DFT results

r²SCAN+rVV10 gives Cu$_2$Sb$_2$Se$_5$ (space group #12) a unscreened plasma energy of free electrons of 2.42 eV, a least unscreened plasma energy over polarisations of 1.74 eV, a lowest plasmon of 17.23 eV, a sunlight absorbed by an opaque piece of 60 %, a daylight through a 10 nm film of 33 % and a width of hyperbolic range of 0.00 eV.
r²SCAN gives W$_3$MoAl (space group #12) a unscreened plasma energy of free electrons of 3.57 eV, a lowest plasmon of 23.77 eV, a sunlight absorbed by an opaque piece of 43 %, a daylight through a 10 nm film of 13 %, a width of hyperbolic range of 0.00 eV and a mean interband ε2 from 800 to 2500 nm of 32.
r²SCAN gives ZrGe$_3$ (space group #63) a unscreened plasma energy of free electrons of 4.14 eV, a least unscreened plasma energy over polarisations of 2.73 eV, a lowest plasmon of 18.11 eV, a sunlight absorbed by an opaque piece of 38 %, a daylight through a 10 nm film of 14 % and a width of hyperbolic range of 0.00 eV.
r²SCAN gives V$_2$CuGa (space group #47) a unscreened plasma energy of free electrons of 3.76 eV, a least unscreened plasma energy over polarisations of 3.07 eV, a lowest plasmon of 16.99 eV, a sunlight absorbed by an opaque piece of 46 %, a daylight through a 10 nm film of 15 % and a width of hyperbolic range of 0.00 eV.
r²SCAN predicts that LaIr3Si2 (space group P6/mmm) has a unscreened plasma energy of free electrons of 5.65 eV, a least unscreened plasma energy over polarisations of 3.34 eV, a lowest plasmon of 16.79 eV, a sunlight absorbed by an opaque piece of 40 %, a daylight through a 10 nm film of 27 % and a width of hyperbolic range of 0.00 eV.
r²SCAN gives DyFeSi (space group #129) a unscreened plasma energy of free electrons of 2.10 eV, a lowest plasmon of 16.20 eV, a sunlight absorbed by an opaque piece of 48 %, a daylight through a 10 nm film of 35 % and a mean interband ε2 from 800 to 2500 nm of 31.
r²SCAN predicts that ThPt$_2$Si$_2$ (space group #129) has a unscreened plasma energy of free electrons of 4.09 eV, a least unscreened plasma energy over polarisations of 2.35 eV, a lowest plasmon of 17.76 eV, a sunlight absorbed by an opaque piece of 49 %, a daylight through a 10 nm film of 27 % and a width of hyperbolic range of 0.00 eV.
r²SCAN gives Sr$_2$PdAu$_3$Ga$_4$ (space group #115) a unscreened plasma energy of free electrons of 4.88 eV, a least unscreened plasma energy over polarisations of 3.43 eV, a lowest plasmon of 11.99 eV, a plasmonic quality −ε1/ε2 at 633 nm of 0.84, a sunlight absorbed by an opaque piece of 30 % and a daylight through a 10 nm film of 30 %.
r²SCAN gives Pt$_3$Cu$_2$In (space group #65) a unscreened plasma energy of free electrons of 6.31 eV, a least unscreened plasma energy over polarisations of 5.97 eV, a plasmonic quality −ε1/ε2 at 633 nm of 0.26, a sunlight absorbed by an opaque piece of 36 %, a daylight through a 10 nm film of 26 % and a width of hyperbolic range of 0.00 eV.
r²SCAN predicts that Y$_2$ZrIr$_3$ (space group #164) has a unscreened plasma energy of free electrons of 5.17 eV, a least unscreened plasma energy over polarisations of 5.08 eV, a lowest plasmon of 11.12 eV, a plasmonic quality −ε1/ε2 at 633 nm of 0.30, a sunlight absorbed by an opaque piece of 41 % and a daylight through a 10 nm film of 38 %.
r²SCAN gives Mg$_2$Ag$_7$Sn$_2$Sb (space group #65) a unscreened plasma energy of free electrons of 5.59 eV, a least unscreened plasma energy over polarisations of 4.53 eV, a lowest plasmon of 10.52 eV, a plasmonic quality −ε1/ε2 at 633 nm of 0.59, a sunlight absorbed by an opaque piece of 30 % and a daylight through a 10 nm film of 25 %.
r²SCAN predicts that W$_3$MoCr$_4$ (space group #123) has a unscreened plasma energy of free electrons of 5.36 eV, a least unscreened plasma energy over polarisations of 5.16 eV, a lowest plasmon of 12.10 eV, a sunlight absorbed by an opaque piece of 37 %, a daylight through a 10 nm film of 12 % and a width of hyperbolic range of 0.00 eV.